Computed values

DFT-r2SCAN run on KYSTe [R3m] finished: lowest optical phonon at the zone centre (negative if imaginary) = 98.85 cm⁻¹, mean electronic relative permittivity = 5.365, long-wavelength refractive index (mean over directions) = 2.316, birefringence (extraordinary less ordinary index) = -0.379
LDA (VWN) run on Mn2FeSn [F-43m, No. 216] finished: density of states within about 0.2 eV of the Fermi level = 1.107 states/eV per atom, mean Fermi velocity = 2.140 10⁵ m/s, spin polarisation near the Fermi level = -24.95 %, largest spin moment on one atom = 2.964 μB
DFT (LDA) run on B5N3AsP [Amm2, No. 38] finished: density of states within about 0.4 eV of the Fermi level = 0.138 states/eV per atom
PET-OMat-S (machine-learned potential) run on YPtAuAg [I-4m2, No. 119], +1% uniaxial strain along [001] finished: volume = 19 Å³/atom
DFT-r2SCAN run on SrPbFeNbO6 [F-43m, No. 216] (remark: not the ground state; doubtful: two programs disagree under PBEsol) finished: largest spin moment on one atom = 4.071 μB, energy of mixing from Sr2FeNbO6 and Pb2FeNbO6 in the Fm-3m structure = -0.674 meV/atom
DFT-PBEsol run on Sc3PdGa5 [P-62m, No. 189] finished: theoretical band gap = 0.0 eV
DFT-r2SCAN run on KGeAs [R3m] finished: hole mass (harmonic mean over directions) = 0.333 m_e
DFT-PBEsol run on NbW2VC4 [Cmm2] (remark: without LO-TO splitting) finished: highest zone-center phonon frequency = 666 cm-1
DFT-HSE06 run on HgZn3S4 [Cm], at 0.5 GPa finished: volume = 21 Å³/atom
HISS run on L21 TiCu2Al, -1.6% biaxial strain in the (001) plane finished: lowest optical phonon at the zone centre (negative if imaginary) = 152.7 cm⁻¹
DFT-HSE06 run on Sr3Au2Mg2P4 [P-3m1, No. 164], on the lattice of Sr3Ag2Mg2P4 (remark: without LO-TO splitting) finished: highest zone-center phonon frequency = 345 cm-1
r2SCAN+rVV10 run on PdCo2Sn4 [R-3m, No. 166] finished: volume = 19 Å³/atom
DFT-r2SCAN run on ordered In0.25Ga0.5Al0.25P [Amm2, No. 38] finished: density = 3.898 g/cm³, mean distance to the nearest neighbour = 2.383 Å, lattice constant a = 3.932 Å, lattice constant b = 7.866 Å, lattice constant c = 11.16 Å, mean distance from the P site to its 4 nearest neighbours = 2.412 Å
r2SCAN+D3(BJ) run on Cu2SnBr6 [R-3], at 4 GPa finished: volume = 24 Å³/atom
DFT-PBEsol run on RbPtO6Cl [P312, No. 149], +1% uniaxial strain along [0001], other dimensions held (remark: without LO-TO splitting) finished: highest zone-center phonon frequency = 726 cm-1
DFT-r2SCAN run on BaPb3S4 [Cmmm, No. 65], -0.8% uniaxial strain along [010] finished: energy relative to the unstrained cell = 0.715 meV/atom, uniaxial stress, positive in tension = -1.030 GPa
SevenNet-0 (machine-learned potential) run on ordered BeZn0.5Cd0.5S2 [Pc, No. 7] finished: lowest optical phonon at the zone centre (negative if imaginary) = 64.48 cm⁻¹
DFT-HSE06 run on SrCr2C2 [I4/mmm, No. 139], +1% biaxial strain in the (001) plane finished: density of states within about 0.2 eV of the Fermi level = 0.236 states/eV per atom, spin polarisation near the Fermi level = 4.04 %, largest spin moment on one atom = 2.291 μB, energy relative to the unstrained cell = 2.663 meV/atom, mean in-plane stress, positive in tension = 2.763 GPa
DFT-HSE06 run on Zn4SnS3Se2 [Imm2, No. 44] finished: theoretical band gap = 0.0 eV
DFT (LDA) run on CuAuSn [I4/mmm, No. 139], +0.5% biaxial strain in the (001) plane finished: density of states within about 0.2 eV of the Fermi level = 0.304 states/eV per atom
DFT-PBEsol run on CuAgZnSiSe4 [I-4, No. 82] (remark: doubtful: the gap is so narrow that the bands may be inverted) finished: hole mass (harmonic mean over directions) = 0.137 m_e
DFT-PBEsol run on NaGeP [R3m] finished: theoretical band gap = 0.6 eV
DFT-r2SCAN run on Zr2TiAu [P4/mmm], +0.8% biaxial strain in the (100) plane finished: volume = 20 Å³/atom
PET-OMat-S (machine-learned potential) run on Cd5HgTe6 [P31m, No. 157] finished: formation energy = -0.4 eV/atom